Calculated properties

Within HSE06, CoSnCl₄F₂ (P-1) (remark: doubtful: it includes the strain energy of another functional's geometry) is found to have a mixing energy relative to CoSnF₆ and CoSnCl₆ in the R-3 structure of 27.66 meV per atom.